DFT results

Within ωB97X-D3(BJ), the product complex for the gas-phase silylation reaction Al(C₂H₅)₃ + Si₂H₆ → Al(C₂H₅)₂(SiH₃) + SiH₃CH₂CH₃ (total electron spin 0) is found to have a d(Si–C) for the bond formed by the reaction of 1.86 Å and a Si–C Mayer BO (bond made in the reaction) of 1.09.
Within HSE06 on r²SCAN geometries, the growth-type intrinsic stacking fault (I1) on (0001) in indium nitride (InN) (P6₃mc, #186) (hole concentration 10×10²⁰ cm⁻³) (remark: not checked against measurements; the cell has little or no gap) is found to have a planar fault energy of 49.4 mJ/m².
Within optB88-vdW//rev-vdW-DF2, TiBr₂ on the mixed nitrogen/titanium-terminated TiN (100) surface (remark: the same calculation in rev-vdW-DF2 missed its lab check) is found to have a formation energy w.r.t. Ti(s) + HBr(g) + H₂(g) of -4.08 eV.
A Hf atom (in C10H11HfO; bonded to O and 10 C, and to O of the surface) of the adsorbed product of the step O-Hf(C5H5)2Cl* + H2O → O-Hf(C5H5)2(OH)* + HCl (earlier: HfCp2Cl2 binds at O-H and loses Cl as HCl) on silanol-terminated SiO₂ (α-cristobalite, (101) face) with 4.9 single ≡Si–OH sites per nm² (surface concentration Γ = 0.61 nm⁻²) was studied in PBEsol ΔSCF on r²SCAN+rVV10 geometries (remark: not checked against measurements; the product may have lower forms; less sure for a transition metal in a compound), where its core-level Hf 4f7/2 binding-energy shift (relative to Hf bonded to 2 Cl and 10 C in gaseous HfCp2Cl2) equals -0.27 eV.
An ordered monolayer of the phosphonic acid C8H19O3P (R-PO(OH)2 → RPO3H* + ½ H2, R = octyl) on clean Cu(100) (5.26 molecules per square nanometre, with 2 in the computational cell) was studied in rev-vdW-DF2 (remark: not checked against measurements; a proton has passed between the heads, so the equation gives their average form), where its per-molecule reaction energy ΔEr (from the uncoated surface and gaseous reactant, ΔEr < 0 favorable) equals -2.29 eV and its reaction energy per unit area relative to the uncoated surface and gas-phase molecules (negative = favorable) equals -12.1 eV/nm².
Within PBEsol (partly with r²SCAN force constants) + T-matrix and Boltzmann transport, V_B in c-boron arsenide (q = -3, without phonon-carrier scattering) (remark: the same calculation in r2SCAN missed its lab check on dopants that give free carriers; from a small supercell, whose images affect the defect strongly; a lower structure may have been missed; this charge state may not be the stable one) is found to have a n_defect for a 10% reduction in κL at room temperature of 3.5e+17 per cm³ and a n_defect for a 50% reduction in κL at room temperature of 3.7e+18 per cm³.
a tetragonal P4mm PbTiO₃(001) ferroelectric capacitor with Ag(001) electrodes under short-circuit boundary conditions (17 cation planes thick, ending in TiO2, fcc Ag strained to fit the film, abrupt single-domain model) was studied in PBEsol with a finer k-mesh on r²SCAN+rVV10 geometries (remark: the same calculation in HSE06 missed its lab check; the electrode is strained by up to 5.0%; carriers spilled into the film in r2SCAN+rVV10, so barriers and fields reflect a pinned band edge, not the interface), where its n-type SBH (polarization away from the interface) equals 0.68 eV, its Φn (P pointing toward the interface) equals -0.46 eV, its hole Schottky barrier height with polarization pointing away from the interface equals 0.91 eV and its hole barrier height for polarization directed toward the interface equals 2.06 eV.
The reaction O-H* + MoO2Cl2 → O-MoO2Cl* + HCl at a full inhibitor layer of iodoethane (bound by EtI + H* → C2H5* + HI; 4.5 per nm²), less one molecule per cell, on amorphous Al₂O₃ surface bearing 7.2 OH groups per nm² (1.11 nm² supercell) was studied in optB88-vdW//r²SCAN+rVV10 (remark: not checked against measurements; one patch of a glass that a learned potential made; the slab has a lower form), where its TS energy relative to separated reactants equals -0.43 eV, its energy barrier with respect to the adsorbed state equals 0.65 eV, its energy of the adsorbed products relative to the separated reactants equals -0.88 eV and its overall energy change of reaction from isolated reactants to isolated products equals -0.54 eV.
Within rev-vdW-DF2, monatomic hydrogen adsorbed on the (111) facet of Ir after adsorption of ethyl-Cp groups to an areal density of 2.5 nm⁻² (surface cell area 1.61 nm²) (remark: this method missed its lab check on clean surfaces) is found to have a formation energy relative to H₂(g) of -0.43 eV.
the gas-phase dissociative ionization e⁻ + AlMe2(NSi2H6) → AlMe(NSi2H6) + CH3⁺ + 2 e⁻ was studied in r²SCAN-D4//ωB97X-D3(BJ) (remark: not checked against measurements), where its reaction threshold energy from thermochemistry at 0 K equals 13.43 eV.
Within LAK on r²SCAN geometries, an In atom (neighbours O at 2.05, 2.15, 2.16, 2.26, 2.26 and 2.29 Å; nearest metal Ga at 3.04 Å; 4.52 Å from the defect) at an O vacancy (charge +1; the missing O was bonded to 1 In, 1 Ga and 1 Zn; nearest metals Ga at 1.8 Å, In at 2.1 Å, Zn at 2.7 Å, Zn at 3.0 Å and Ga at 3.4 Å) in glassy InGaZnO₄ (remark: a learned potential made the glass; this form is never the stable one in HSE06) is found to have an atomic s spin population ρs in the PAW sphere of 0.002 electrons, a p-projected spin density integrated over the atomic PAW sphere of 0.000 electrons and a d spin density integrated over the atom's PAW sphere of 0.000 electrons.
Within ωB97X-D3(BJ), gaseous TeO2F⁻ (singlet, anion of: fluorodioxotellurium) is found to have a charge on the Te atom from Hirshfeld population analysis (HPA) of 0.43 e, a charge on each oxygen atom by Hirshfeld partitioning of -0.55 e and a charge on the F atom from Hirshfeld population analysis (HPA) of -0.33 e.